DFT results

## Ba₂ZnAlSi₂ [Pmm2, #25]
r²SCAN results
volume: 27 A^3/atom

## K₃As₇ [P1̄, #2]
DD-RSH-CAM with spin-orbit coupling results
computed energy gap: 2.5 eV